DFT results

1. SrZrGa2Pb2 in Amm2, #38: DFT-PBE density ρ 7.408 g/cm3, mean NN distance 2.957 Å, a-axis lattice constant 4.357 Å, unit-cell edge length b 4.395 Å, c-axis length 17.15 Å, mean Sr-site bond distance (CN = 12) 3.601 Å
2. LiCdAuSn in F$\bar{4}$3m: DFT-PBEsol density ρ 9.625 g/cm3, mean NN distance 2.899 Å, a-axis lattice constant 6.696 Å, mean Au-site bond distance (CN = 8) 2.899 Å
3. Ti$_2$Ni$_2$GaP in R3m: DFT-PBE density ρ 5.953 g/cm3, mean NN distance 2.386 Å, a-axis lattice constant 3.953 Å, c-axis length 19.41 Å, mean Ga-site bond distance (CN = 10) 2.655 Å
4. HfSiO$_4$ (hafnium silicate) in P$\bar{6}$m2: DFT (r2SCAN) density ρ 3.282 g/cm3, mean NN distance 1.693 Å, a-axis lattice constant 5.801 Å, c-axis length 9.395 Å, mean Hf-site bond distance (CN = 4) 1.927 Å; vs experimental value: HfSiO4 (zircon type (hafnon), I41/amd): density = 6.97 g/cm³ (synthetic)
5. Mg$_2$Co$_3$Ni$_3$C$_2$ in Pmmm: DFT (LDA) density ρ 6.895 g/cm3, mean NN distance 1.999 Å, a-axis lattice constant 3.710 Å, unit-cell edge length b 3.758 Å, c-axis length 7.350 Å
6. Mo$_2$NbN$_3$ in P$\bar{3}$m1: DFT-PBEsol density ρ 8.987 g/cm3, mean NN distance 2.146 Å, a-axis lattice constant 3.087 Å, c-axis length 7.319 Å, mean Mo-site bond distance (CN = 6) 2.161 Å
7. Hg$_2$STe in P3m1: DFT-PBE density ρ 7.289 g/cm3, mean NN distance 2.670 Å, a-axis lattice constant 4.476 Å, c-axis length 7.363 Å, mean Hg-site bond distance (CN = 4) 2.753 Å
8. Li$_2$PbWO$_6$ in P4/m: DFT-PBEsol density ρ 6.951 g/cm3, mean NN distance 2.017 Å, a-axis lattice constant 5.497 Å, c-axis length 3.960 Å, mean Pb-site bond distance (CN = 6) 2.123 Å
9. Sc$_3$AlIn$_2$N$_6$ in P31m: DFT-PBEsol density ρ 4.774 g/cm3, mean NN distance 2.018 Å, a-axis lattice constant 6.019 Å, c-axis length 5.271 Å, mean Sc-site bond distance (CN = 4) 2.086 Å
10. face-centered cubic cobalt: DFT-PBE density ρ 8.997 g/cm3, mean NN distance 2.487 Å, a-axis lattice constant 3.517 Å, mean Co-site bond distance (CN = 12) 2.487 Å; vs experimental value: density = 8.8 g/cm³ (fcc, 298 K), a = 3.55 Å (β, fcc)
11. La$_2$FeSiO$_6$ in P4/mmm: DFT-PBEsol density ρ 6.995 g/cm3, mean NN distance 1.974 Å, a-axis lattice constant 3.741 Å, c-axis length 7.763 Å, mean Fe-site bond distance (CN = 4) 1.871 Å
12. MgHg$_4$O$_5$ in R3m: DFT-PBE density ρ 8.828 g/cm3, mean NN distance 2.158 Å, a-axis lattice constant 3.562 Å, c-axis length 46.56 Å, mean Hg-site bond distance (CN = 4) 2.284 Å
13. AlScN$_2$ in P3m1: DFT-PBEsol density ρ 4.260 g/cm3, mean NN distance 2.117 Å, a-axis lattice constant 3.026 Å, c-axis length 14.74 Å, mean Al-site bond distance (CN = 6) 2.086 Å
14. YInAlSb3 in I4mm: DFT-PBEsol density ρ 6.202 g/cm3, mean NN distance 2.873 Å, a-axis lattice constant 4.172 Å, c-axis length 18.33 Å, mean first-shell distance at the Sb site 2.996 Å
15. BeHg$_2$S$_2$Se in P3m1: DFT-PBE density ρ 6.497 g/cm3, mean NN distance 2.360 Å, a-axis lattice constant 4.001 Å, c-axis length 10.20 Å, mean Hg-site bond distance (CN = 4) 2.604 Å
16. CuSnO$_2$ in P4mm: PBE+D3(BJ) density ρ 5.909 g/cm3, mean NN distance 2.036 Å, a-axis lattice constant 3.862 Å, c-axis length 4.036 Å, mean Cu-site bond distance (CN = 4) 1.964 Å